Simulation summary

ZrSe<sub>5</sub> [Cmcm], -2.4% strain along [001], no Poisson relaxation by r²SCAN+D3(BJ)-ATM => energy relative to the unstrained cell 3.899 meV/atom, uniaxial stress, positive in tension -2.030 GPa
SnGe<sub>7</sub>C<sub>2</sub> [I-4m2], ε<sub>biax</sub> = +2% in the (100) plane, all other strains zero by HSE06 (remark: doubtful: the cells may differ in a second way, such as a distortion that only some of them made, so their differences needn't come from the stated change) => energy relative to the unstrained cell 8.777 meV/atom, mean in-plane stress, positive in tension 3.763 GPa
In<sub>3</sub>HfN<sub>4</sub> [Pm-3m], biaxial ε<sub>∥</sub> = -0.8%, (110) plane by MACE-MPA-0 (machine-learned potential) => energy relative to the unstrained cell 1.437 meV/atom, mean in-plane stress, positive in tension -2.252 GPa
ZnAgCuSiSTe<sub>3</sub> [P1], ε<sub>biax</sub> = +1.6% in the (001) plane, all other strains zero by PBEsol => energy relative to the unstrained cell 4.819 meV/atom, mean in-plane stress, positive in tension 1.858 GPa
bismuthinite (Bi2S3) [Pnma], -1.6% uniaxial strain along [001] by rVV10 => energy relative to the unstrained cell 1.088 meV/atom, uniaxial stress, positive in tension -0.842 GPa
Al<sub>3</sub>PdZr<sub>2</sub> [R-3m], uniaxial [1-100] strain of -1.5% by EAM (force field) (remark: doubtful: it relaxed to a cell whose proportions differ from the given one's by over 8%) => energy relative to the unstrained cell 1.234 meV/atom, uniaxial stress, positive in tension -1.473 GPa
BeZn4S5 [I-4m2], +2.4% biaxial strain in the (001) plane, other dimensions held by PBEsol => energy relative to the unstrained cell 11.07 meV/atom, mean in-plane stress, positive in tension 3.875 GPa
SnPbNa<sub>2</sub>Cl<sub>6</sub> [R3], -3% strain along [0001], no Poisson relaxation by AM05 => energy relative to the unstrained cell 2.399 meV/atom, uniaxial stress, positive in tension -0.719 GPa
chalcopyrite magnesium silicon arsenide, +3.6% shear, axes [001] and [100] by r2SCAN => energy relative to the unstrained cell 4.499 meV/atom, shear stress 1.714 GPa
Cu2ZnSnS4 [I-4], +2.4% biaxial strain in the (001) plane, other dimensions held by r2SCAN => energy relative to the unstrained cell 11.27 meV/atom, mean in-plane stress, positive in tension 3.572 GPa
Mg2SiO4 [Fd-3m], -1.2% biaxial strain in the (001) plane by PBEsol => energy relative to the unstrained cell 3.142 meV/atom, mean in-plane stress, positive in tension -4.550 GPa
Sr<sub>2</sub>H<sub>4</sub>SeS<sub>3</sub> [Cm], uniaxial [001] strain of -2% by rVV10 => energy relative to the unstrained cell 0.506 meV/atom, uniaxial stress, positive in tension -0.341 GPa
MgCd3Zn2Se6 [P3m1], +2.4% biaxial strain in the (11-20) plane by PET-OMat-S (machine-learned potential) => energy relative to the unstrained cell 7.420 meV/atom, mean in-plane stress, positive in tension 1.808 GPa
Al<sub>2</sub>GaBP<sub>4</sub> [P3m1], biaxial ε<sub>∥</sub> = +0.5%, (0001) plane by SevenNet-0+D3(BJ) (machine-learned potential) => energy relative to the unstrained cell 0.455 meV/atom, mean in-plane stress, positive in tension 0.819 GPa
rutile-type iridium dioxide, uniaxial [001] strain of +3% by SevenNet-0 (machine-learned potential) => energy relative to the unstrained cell 6.875 meV/atom, uniaxial stress, positive in tension 6.823 GPa
GaBP<sub>2</sub> [P3m1], biaxial ε<sub>∥</sub> = +1.5%, (0001) plane by revTPSS => energy relative to the unstrained cell 4.980 meV/atom, mean in-plane stress, positive in tension 3.495 GPa
CdCaSrAsSb [Cmc2<sub>1</sub>], uniaxial [100] strain of +2% by r2SCAN => energy relative to the unstrained cell 2.772 meV/atom, uniaxial stress, positive in tension 1.494 GPa
Na2CdSnS4 [I-4], +3.38% shear strain between [110] and [001] by PBEsol => energy relative to the unstrained cell 1.426 meV/atom, shear stress 0.514 GPa
H<sub>3</sub>SBr [R3m], uniaxial [1-100] strain of +3% by BEEF-vdW (remark: doubtful: it relaxed to a cell whose proportions differ from the given one's by over 8%) => energy relative to the unstrained cell 0.651 meV/atom, uniaxial stress, positive in tension 0.353 GPa
SbSO [I4/mmm], uniaxial [110] strain of -2% by HSE06 => energy relative to the unstrained cell 4.600 meV/atom, uniaxial stress, positive in tension -4.285 GPa
HP-bismuth trioxide [P31c], biaxial ε<sub>∥</sub> = -1.6%, (0001) plane by r2SCAN => energy relative to the unstrained cell 3.206 meV/atom, mean in-plane stress, positive in tension -2.100 GPa
indium(III) antimonide-I, +2% strain along [110], no Poisson relaxation by PET-OMAD-S+D3(BJ) (machine-learned potential) => energy relative to the unstrained cell 2.753 meV/atom, uniaxial stress, positive in tension 1.420 GPa
CdMgGe<sub>2</sub>P<sub>3</sub>As [P1], uniaxial [010] strain of +1.5% by PET-OMAD-S (machine-learned potential) => energy relative to the unstrained cell 0.988 meV/atom, uniaxial stress, positive in tension 0.920 GPa
Ga5P2As2Sb [R3m], +1% biaxial strain in the (10-10) plane by r2SCAN => energy relative to the unstrained cell 2.242 meV/atom, mean in-plane stress, positive in tension 1.514 GPa